DFT results

G0W0 from r2SCAN predicts that rhombohedral SrCaNCl (No. 166) (start: r²SCAN) has a smallest vertical quasi-particle gap at the G₀W₀ level with an r²SCAN reference of 3.66 eV and a lowest direct bandgap relative to the fundamental bandgap (one-shot GW from r2SCAN) of 0.00 eV.

DFT (r2SCAN) predicts that hexagonal U₃Rh₂CuZn₃ (No. 189) (remark: the magnetic order is undecided) has a largest atomic magnetic moment of 2.17 μ_B, a net magnetization of 0.52 T, a magnitude of the spin polarization at the Fermi level of 37 % and an energetic preference for ferromagnetism over the lowest-lying alternative ordering of 1.7 meV per magnetic atom.